When a surface O atom (bonded to 3 Hf, and to Si of the adsorbate; 0.2 Å below the adsorbate-free surface's top heavy atom) beside reacted Si2Cl6 (split into Cl4Si2 (on Hf and O) and 2 × Cl (on Hf)) on bare monoclinic HfO2(-111) (coverage 0.76 per nm²) is calculated with r2SCAN+rVV10 (remark: other products may be lower), the length of the shortest oxygen–hafnium bond is 2.22 angstrom, the length of the longest oxygen–hafnium bond is 2.53 angstrom and the surface–adsorbate O–Si bond length is 1.64 angstrom.